Co1 Ru7 (Fm3̄m) by SOGGA → density of states within about 0.2 eV of the Fermi level 0.971 states/eV per atom, shear modulus (Hill average) 220.8 GPa, Young's modulus (Hill average) 546.0 GPa, elastic constant C11 555.1 GPa, elastic constant C12 240.4 GPa, elastic constant C44 277.1 GPa
MgBe5S2Te4 (P3m1), -1.5% uniaxial strain along [0001] by TPSSh → calculated smallest direct gap 1.828 eV, energy relative to the unstrained cell 2.020 meV/atom, uniaxial stress, positive in tension -1.972 GPa
In1 Ni2 Sn1 (P6₃/mmc) by BEEF-vdW → density of states within about 0.2 eV of the Fermi level 0.356 states/eV per atom
GaAl2B2Sb5 (R3m) by CAM-B3LYP → calculated band gap 2.64 eV
Na3 S2 Se2 V1 (Fmm2) by r²SCAN → electron effective mass 1.07 electron masses
GaBP2 (R3m) by DFT-LDA (remark: doubtful: the gap is so narrow that the bands may be inverted) → electron effective mass 0.31 electron masses
Al1 In2 N5 Y2 (R3̄m) by HSE → density 6.747 g/cm³, mean distance to the nearest neighbour 2.296 Å, lattice constant a 3.299 Å, lattice constant c 39.51 Å, mean distance from the Y site to its 6 nearest neighbours 2.364 Å
Ge1 O8 Si1 Zr2 (I4̄m2), -1% biaxial strain in the (110) plane by rigid-ion Morse (force field) → energy relative to the unstrained cell 2.396 meV/atom, mean in-plane stress, positive in tension -3.430 GPa
Pt1 S7 Sn3 Te1 (R3m) by r2SCAN+rVV10 → calculated smallest direct gap 0.529 eV
Mn1 Ru2 Sn1 (R3̄m) by N12 → magnetic moment 0.00 μB per atom
Mg1 Sm2 Y1 (P4mm) by HISS → density of states within about 0.2 eV of the Fermi level 0.612 states/eV per atom, spin polarisation near the Fermi level 1.25 %, largest spin moment on one atom 6.363 μB
Al1 In1 Si2 Sr2 Zn4 (C2) by DFT-LDA → calculated band gap 0.00 eV
Cu1 Ni1 Sn1 (I4/mmm) by DFT-LDA → formation energy -0.16 eV per atom
BaCu4P2 (Cmmm) by GGA-PBEsol → elastic Debye temperature 307.2 K
Al1 Sc3 Si2 (Immm) by r2SCAN+D3(BJ)-ATM → volume 18.5 Å³ per atom
Ba2 Bi1 O6 Ta1 (C2/m), +2% uniaxial strain along [001] by r²SCAN → lowest optical phonon at the zone centre (negative if imaginary) 52.70 cm⁻¹, mean electronic relative permittivity 5.160, long-wavelength refractive index (mean over directions) 2.272
SrNiRuGe2 (I-4m2), +3% biaxial strain in the (001) plane by r²SCAN → density of states within about 0.2 eV of the Fermi level 0.494 states/eV per atom, energy relative to the unstrained cell 17.36 meV/atom, mean in-plane stress, positive in tension 4.443 GPa
Cl6 Cs2 Na1 Rh1 (P3̄m1) by r2SCAN+D3(BJ)+SOC → volume 28.2 Å³ per atom
Cd2Zn3S2Se3 (R3m), +2% biaxial strain in the (11-20) plane by DSH → calculated band gap 1.76 eV
Bi2O2Se (I4/mmm), +1% biaxial strain in the (100) plane by PET-OMat-S (machine-learned potential) (remark: without LO-TO splitting) → highest zone-center phonon 410 cm⁻¹
SrCa4CdS6 (C2/m) by SCAN → calculated band gap 3.15 eV
Cd1 I4 Li2 (I4̄2m) by B3LYP+SOC → bulk modulus 8 GPa
ZnCdOS (Cc) by GGA-PBEsol → formation energy -0.95 eV per atom
Al1 As1 Ga1 In2 N3 (Pm) by GGA-PBEsol → volume 15.5 Å³ per atom
Ge1 Mg2 S4 (I4̄2m) by r2SCAN+rVV10 → electron effective mass 0.76 electron masses
Ge2 Ta1 Ti1 V2 (P4mm) by DFT-LDA → formation energy -0.53 eV per atom
Ba1 Ca1 Te2 (R3m) by MACE-MPA-0 (machine-learned potential) → volume 38.8 Å³ per atom
Ba4 S1 Se3 (P4/mmm) by DFT-LDA (remark: without LO-TO splitting) → highest zone-center phonon 198 cm⁻¹
Ca3 Nb2 O8 (C2/m) by GGA-PBEsol (remark: doubtful) → hole mass (harmonic mean over directions) 2.391 m_e
Li1 Na1 O4 S1 (I4̄) by r2SCAN+D3(BJ) → static dielectric constant 4.3
Fe2 Mg1 O3 (C2/m), at 4.5 GPa by r2SCAN+rVV10 (remark: not the ground state) → largest spin moment on one atom 3.475 μB
Ge1 Pd1 Te1 (Pmn2₁) by GGA-PBEsol → phonon-limited resistivity at 300 K 31.8 μΩ cm